We ran r²SCAN on rhombohedral intermetallic Li6AuSn (space group R-3m) and found that its reflection dip wavelength λ_dip is 400 nm and its dip reflectivity R_dip is 28 %.